First-principles data

- hydrogen-terminated silicon (110) surface with one H on each topmost atom, recoil ejection of H from the surface, outermost H coordinated to 1 Si of the surface, kicked straight out along the normal, lateral cell area 1.25 nm², 0 K: RPBE on r²SCAN geometries (remark: the same calculation in r2SCAN missed its lab check on differences between elements' cohesive energies) frozen-atom removal energy (to take neutral H far away with every atom frozen) 3.33 eV